{"formula": "orthorhombic ordered In0.2Ga0.8As(100)", "sg": "No. 44", "case": "8.3 Å film", "xc": "WC", "remark": "doubtful: it includes the strain energy of another functional's geometry", "surface energy per unit area [J/m2]": 0.65}
{"formula": "trigonal WTiN2", "sg": "No. 164", "case": "neutral W monovacancy, 36-atom cell, from the pure elements", "xc": "r²SCAN", "remark": "doubtful: it includes the strain energy of another functional's geometry", "formation enthalpy [eV]": 1.24}